Computed values

With DFT (r2SCAN), we obtain for Ta incorporated on the Nb sublattice (TaNb) in M-yttrium orthoniobate (1 in every 4 substituted) a lattice parameter a of 7.050 Å, a unit-cell edge length b of 10.98 Å, a c of 5.082 Å, an average distance from the impurity site to the 4 nearest atoms of 1.900 Å and a volumetric strain based on volume per atom of -0.072 %.

Calculations on a (100)-oriented surface of titanium vanadium oxide TiVO4 (space group Cmmm) (6.4 Å thick) with DFT (PBEsol) (remark: doubtful) yield an electronic density of states near the Fermi level (within about 0.2 eV) of 0.227 states/eV per atom and a spin polarization near the Fermi level of 94.76 %.

With DFT (PBEsol), we obtain for the (100) surface of GeSiO4 (space group Cmmm) (12.1 Å film) a CBM depth below vacuum of 5.23 eV.

With DFT (PBE), we obtain for a (110)-oriented surface of MoGeSi (space group I4mm) (9.3 Å thick) a mean distance to the closest neighbouring atom of 2.569 Å, a distance between the top and bottom atomic planes of the slab of 7.179 Å and a minimum distance between any two atoms of 2.517 Å.

Calculations on a (110)-oriented surface of NaCl-type calcium monotelluride (11.1 Å thick) with PBE+D3(BJ) (remark: doubtful: it includes the strain energy of another functional's geometry) yield a γ_surf of 0.89 J m-2.

Calculations on an atomically thin sheet of ordered AsSbSe0.5S2.5 with HSE06@PBE (remark: doubtful) yield a VBM depth below vacuum of 5.34 eV.

With PBE+D3, we obtain for an atomically thin sheet of 4H-stannic sulfide (3 monolayers) a VBM depth below vacuum of 6.66 eV. When SnS2 (P-3m1) is measured, the ionisation energy is 6.54 eV.

Calculations on Pt (space group Fm-3m) with LAK (remark: doubtful) yield an electronic density of states near the Fermi level (within about 0.4 eV) of 1.480 states/eV per atom.

With DFT (PBEsol), we obtain for a (110)-oriented surface of B2 caesium chloride (5.7 Å thick) a mean distance to the closest neighbouring atom of 3.416 Å, a distance between the top and bottom atomic planes of the slab of 2.777 Å and a minimum distance between any two atoms of 3.416 Å.

With PBE0@PBE, we obtain for a (010)-oriented surface of lanthanum yttriate (space group P2_1/m) (3.8 Å thick) a calculated direct band gap of 5.521 eV.

Calculations on SnGe2N4 (space group Pm) with DFT (PBEsol) yield a bulk modulus of 119 GPa.

Calculations on the (11-20) surface of Cd2Zn3S4Se (space group R3m) (6.0 Å film) with DFT (PBE) yield a CBM depth below vacuum of 3.95 eV.

With Stillinger-Weber (force field), we obtain for ordered Cd0.6Zn0.4S0.6Se0.4 (space group R3m) a bulk modulus of 67 GPa.

Calculations on a neutral S vacancy (VS) in Zn3CS (space group R32) (30-atom supercell) with DFT (PBE) yield a calculated width of the largest electronic gap close to E_F of 1.000 eV and a calculated E_LUMO − E_HOMO of 1.000 eV.

Calculations on SnPbS2 (space group P4/mmm) with LDA (VWN) (remark: doubtful: it includes the strain energy of another functional's geometry) yield a mixing energy relative to PbS and SnS in the Fm-3m structure of 8.192 meV per atom.

With DFT (PBEsol), we obtain for ordered KIn0.5Al0.5 (space group I-4m2) an electronic density of states near the Fermi level (within about 0.4 eV) of 0.157 states/eV per atom.